Computed values

1. BaZn4O5 [C2]: DFT-r2SCAN formation energy from the elements -1.78 eV per atom
2. Co2 Cu1 Fe1 O5 [Cm, no. 8]: r2SCAN+U formation energy from the elements -1.18 eV per atom